a-Si$_{3}$N$_{4}$ with 4.3 NH$_{2}$/nm² and 4.3 NH/nm², reaction N-H* + SiH4 → N-SiH3* + H2, 1.16 nm² cell, gas at 10 Pa by transition-state theory on ωB97M-V//r2SCAN+rVV10 (remark: r2SCAN+rVV10 missed its lab check on sticking probabilities; its edge-sharing tetrahedra may be unusually reactive; one patch of a glass that a learned potential made; the saddle may be that of another motion; the slab has a lower form) -> log10 of the net rate per site in s⁻¹, ignoring competing reactions (150 °C) -14.0, log10 of the net rate per site in s⁻¹, ignoring competing reactions (250 °C) -11.2, log10 of the net rate per site in s⁻¹, ignoring competing reactions (350 °C) -9.3, log10 of the net rate per site in s⁻¹, ignoring competing reactions (450 °C) -7.9